DFT results

compound, symmetry, functional, remark, ΔE_mix vs. I4/mcm MnFe₄B₂Si and I4/mcm CrFe₄B₂Si [meV atom⁻¹]
Fe₈CrMnB₄Si₂, No. 87, PBE, doubtful: it includes the strain energy of another functional's geometry, 2.357